DFT results

An unsupported 1.13-nm-thick nanosheet with (110) faces, made of moly disilicide in I4/mmm, No. 139 (slab of 5 atomic layers, ordered H adlayer (5.6 atoms/nm²) on the top surface, 300 K, transport along [1-10]) was studied in r²SCAN (remark: not checked against measurements), where its ballistic conductance per width G/W at -0.2 eV relative to the Fermi level equals 5.83 G₀/nm, its ballistic conductance per width G/W at -0.1 eV relative to the Fermi level equals 4.82 G₀/nm, its ballistic conductance per width G/W at +0.1 eV relative to the Fermi level equals 5.39 G₀/nm and its ballistic conductance per width G/W at +0.2 eV relative to the Fermi level equals 6.37 G₀/nm. Within RPBE on rescaled r2SCAN geometries, a free-standing 1.24 nm thick (111) film of Cu in Fm-3m (6 atomic layers, with 9 H atoms/nm² adsorbed in an ordered layer on the top face, 300 K, current along [1-21]) (remark: not checked against measurements) is found to have a ballistic conductance divided by width (Gb/W) of 13.8 G₀/nm, a ballistic Landauer conductance per cross-sectional area G/A of 0.838 ×10¹⁵ S/m², a conductance per unit cross section relative to bulk in the ballistic limit of 0.781, a σ/σ_bulk (same constant τ) of 0.555 and a ballistic conductance ratio G/G_clean (same crystallographic direction) of 0.786. An unsupported 0.45-nm-thick nanosheet with (112) faces, made of tantalum monoarsenide in I41md, No. 109 (Ta-terminated upper face, dissimilar lower face, 4 atomic layers, I ∥ [1-10] at 300 K) was studied in r²SCAN (remark: not checked against measurements), where its ballistic conductance per width G/W at -0.2 eV relative to the Fermi level equals 2.30 G₀/nm, its ballistic conductance per width G/W at -0.1 eV relative to the Fermi level equals 0.617 G₀/nm, its ballistic conductance per width G/W at +0.1 eV relative to the Fermi level equals 0.440 G₀/nm and its ballistic conductance per width G/W at +0.2 eV relative to the Fermi level equals 1.64 G₀/nm. An unsupported 0.41-nm-thick nanosheet with (11-20) faces, made of ruthenium metal in P63/mmc, No. 194 (3-atomic-layer film with current flowing along [0001] at 300 K) was studied in PBEsol on rescaled r2SCAN geometries (remark: not checked against measurements; functionals differ widely on its moments), where its ballistic conductance divided by width (Gb/W) equals 6.29 G₀/nm, its ballistic Landauer conductance per cross-sectional area G/A equals 1.21 ×10¹⁵ S/m², its conductance per unit cross section relative to bulk in the ballistic limit equals 0.712 and its σ/σ_bulk (same constant τ) equals 0.412.